Calculated properties

HSE06 ΔSCF on r2SCAN+rVV10 geometries predicts that a Zr atom (in C2H7NOZr; bonded to O and N, and to 3 O of the surface) of the adsorbed product of the step (O)2Zr(NMe2)2* + H2O → (O)2Zr(NMe2)(OH)* + HNMe2 (earlier: Zr(NMe2)4 binds at O-H and loses NMe2 as HNMe2, then the grafted group loses NMe2 as HNMe2 to another O-H) on (-111)-oriented monoclinic ZrO2 after surface hydroxylation (4.5 × 10¹⁴ OH/cm² in bridging sites) (coverage 0.75 per nm²) (remark: not checked against measurements; the product may have lower forms; less sure for a transition metal in a compound) has a core-level Zr 3d5/2 binding-energy shift (relative to Zr bonded to 4 N in gaseous Zr(NMe2)4) of 0.52 eV.